First-principles data

* Co₂Pd₁₄S₇(100) slab [Fmm2, No. 42]: DFT-PBEsol E_surf 1.1 J/m²
* Ba₂F₆Ti [Pbca, No. 61]: r²SCAN+U computed smallest valence-to-conduction band separation at the same k-point 2.01 eV